Compound & System & Method & Remark & Result \\
\hline
Al(iPr-amd) adsorbed on Al-terminated Ni2Al3(10-11) & iPr-amd: N,N'-diisopropylacetamidinate & rev-vdW-DF2 & - & shortest Al-Al bond length at the adsorbate/surface interface 2.50 Å; shortest C–Al bond length between adsorbate and surface 2.08 Å; shortest N–Al bond length between adsorbate and surface 2.03 Å; d(Al–C) in the adsorbate 2.51 Å; maximum C-C bond length within the adsorbate 1.54 Å; d(Al–N) in the adsorbate 1.99 Å \\
Al(CH3)2Cl adsorbate on NiAl(100), Al-terminated & - & rev-vdW-DF2 & - & shortest Al-Al bond length at the adsorbate/surface interface 2.51 Å; shortest C–Al bond length between adsorbate and surface 2.11 Å; shortest Cl–Al bond length between adsorbate and surface 2.36 Å; max. Al-C bond length (adsorbate) 2.29 Å; d(Al–Cl) in the adsorbate 2.40 Å \\
Al(C2H5)3 adsorbed on (110)-oriented, Al/Rh-terminated RhAl after predeposition of 15.8 Al atoms per nm² & slab cell with a surface area of 1.01 nm² & rev-vdW-DF2 & the surface itself rearranges & shortest Al-Al bond length at the adsorbate/surface interface 2.75 Å; shortest C–Al bond length between adsorbate and surface 2.10 Å; max. Al-C bond length (adsorbate) 2.39 Å; length of the C–C bond in the adsorbed state 1.54 Å \\